Calculations on gaseous GeCl3(OPh) (name: trichloro(phenoxy)germane) with binary-encounter-Bethe (BEB) theory on G0W0 levels//ωB97X-D3(BJ) (remark: not checked against measurements) yield a total electron-impact ionization cross section at 10 eV of 0.208 Å², a total electron-impact ionization cross section at 12 eV of 0.871 Å², a total electron-impact ionization cross section at 15 eV of 3.74 Å², a total electron-impact ionization cross section at 20 eV of 9.96 Å², a total electron-impact ionization cross section at 30 eV of 18.9 Å² and a total electron-impact ionization cross section at 50 eV of 26.2 Å².
Calculations on gaseous RuO(OH)2 (name: dihydroxooxoruthenium) with binary-encounter-Bethe (BEB) theory on Hartree-Fock orbitals with an ωB97M-V threshold (remark: not checked against measurements; a ground state's spin is unsure) yield a total electron-impact ionization cross section at 10 eV of 0.0114 Å² and a total electron-impact ionization cross section at 12 eV of 0.0940 Å².
With binary-encounter-Bethe (BEB) theory on G0W0 levels//ωB97X-D3(BJ), we obtain for gaseous GeCl3(NEt2) (name: trichloro(diethylamino)germane) (remark: not checked against measurements) a total electron-impact ionization cross section at 10 eV of 0.0954 Å², a total electron-impact ionization cross section at 12 eV of 0.435 Å², a total electron-impact ionization cross section at 15 eV of 3.20 Å², a total electron-impact ionization cross section at 20 eV of 9.50 Å², a total electron-impact ionization cross section at 30 eV of 18.4 Å² and a total electron-impact ionization cross section at 50 eV of 25.5 Å².
With binary-encounter-Bethe (BEB) theory on G0W0 levels//ωB97X-D3(BJ), we obtain for gaseous TeHEt (name: ethylhydridotellurium) (remark: not checked against measurements) a total electron-impact ionization cross section at 10 eV of 0.688 Å², a total electron-impact ionization cross section at 12 eV of 1.56 Å², a total electron-impact ionization cross section at 15 eV of 3.26 Å², a total electron-impact ionization cross section at 20 eV of 6.13 Å², a total electron-impact ionization cross section at 30 eV of 9.79 Å² and a total electron-impact ionization cross section at 50 eV of 12.1 Å².